- (10-10) ScCaSe2 surface (R-3m, rhombohedral), film thickness 4.5 Å: MACE-MPA-0 (machine-learned potential) surface energy γ 0.65 J/m^2
- OsSi (osmium monosilicide) (Pm-3m, cubic), Cu at the Os position, 1 of 16 replaced: DFT (r2SCAN) substitutional energy 2.16 eV
- AuSb2S2, Te substituting for Sb (5-fold site) in a sheet, 1 in 8: DFT (r2SCAN) (remark: doubtful) vacuum work function 4.59 eV
- ZnRuSrP (P4/nmm, tetragonal): DFT-PBEsol K0 59 GPa
- Al3P2Sb (P-4m2), As substituting for P (site 1 of 2), 1 in 16: DFT (r2SCAN) unit-cell parameter a 4.047 Å, unit-cell parameter c 17.09 Å, mean dopant–neighbour distance over the 4 closest atoms 2.472 Å, relative change in volume per atom 0.446 %
- (001) CdMgO2 surface (Pmmn, orthorhombic), film thickness 12.8 Å: HISS EA 3.50 eV
- In3Ni2 (P-3m1, trigonal), Li at the Ni position, 1 of 12 replaced: HSE12s density of states N(E) averaged over approximately EF ± 0.4 eV 0.259 states/eV per atom
- Zn7CdS6Te2 (P3m1, trigonal): DFT (r2SCAN) unit-cell parameter a 3.981 Å, unit-cell parameter c 26.13 Å